First-principles data

Crystal & Symmetry & Case & Method & Result & expt. \\
\hline
Ba$_{2}$FMn$_{2}$O$_{11}$SbSr$_{2}$Ta & No. 80 & - & DFT-HSE06 & computed band gap 1.5 eV & - \\
Co$_{2}$Ir$_{3}$Ni & No. 189 & - & DFT-r2SCAN & net spin moment 1.2 μ_B/atom & - \\
Ca$_{2}$MoO$_{4}$ & No. 61 & bands: r2scan, kelvin: 600 & r²SCAN+DMFT on the frontier bands at 600 K & instantaneous local magnetic moment along one axis from DMFT on the frontier bands 1.97 μB & - \\
CuHgS$_{4}$ & No. 81 & - & r²SCAN+rVV10 & net spin moment 0.0 μ_B/atom & - \\
LiMnPb$_{4}$S$_{11}$Ta$_{5}$ & No. 160 & - & DFT-r2SCAN & E$_{f}$ -1.1 eV atom⁻¹ & - \\
Al$_{2}$FeRh & No. 123 & double counting: fixed, bands: r2scan, kelvin: 600 & r²SCAN+DMFT at 600 K with a fixed double counting & magnetic-ion share of the DMFT DOS at the gap edge where that share is smaller (0 if gapless or if a wide band sets the gap) 0.00 % & - \\
O$_{2}$V & No. 60 & - & DFT-r2SCAN & E$_{f}$ -2.6 eV atom⁻¹ & O2V (P21/c): formation enthalpy -713 kJ/mol (298 K) \\
CoPdScSn & No. 129 & - & DFT-PBEsol & computed band gap 0.0 eV & - \\
Y5Pt2Bi & Amm2 & - & DFT-r2SCAN & mass density 7.73 g/cm3; formation energy ΔE$_{cp}$ relative to the most competing phases 212 meV atom⁻¹; E$_{coh}$ 5.10 eV atom⁻¹; total density of states (TDOS) at E$_{F}$ 0.48 per eV per atom & - \\
Al$_{4}$LaRhSi$_{2}$ & No. 166 & - & derived from the RPA on formation and cohesion (on r²SCAN's orbitals) & RPA heat of formation per unit mass 1.072 kJ/g & - \\
CrV2O7 & I-4m2 & (001) surface & DFT-r2SCAN & surface energy 0.1 J/m2 & - \\
Al$_{2}$CoMn$_{5}$Ta$_{4}$(001) slab & No. 12 & - & DFT-r2SCAN & surface energy 2.5 J/m2 & - \\
Ti3Mn4AlH & I-4m2 & - & DFT-r2SCAN & mass density 5.36 g/cm3; E$_{coh}$ 3.88 eV atom⁻¹; total density of states (TDOS) at E$_{F}$ 0.457 per eV per atom & - \\
BMnO$_{5}$Y & No. 143 & - & r²SCAN+U & average volume per atom 11 Å³ per atom & - \\
B$_{3}$HO$_{5}$ & No. 4 & - & DFT-r2SCAN & mass density 2.95 g/cm3; formation energy ΔE$_{cp}$ relative to the most competing phases 42 meV atom⁻¹; E$_{coh}$ 6.17 eV atom⁻¹ & - \\
Ru3Ir & Pm-3m & - & DFT-r2SCAN & mass density 15.02 g/cm3; E$_{coh}$ 6.48 eV atom⁻¹; total density of states (TDOS) at E$_{F}$ 0.83 per eV per atom & - \\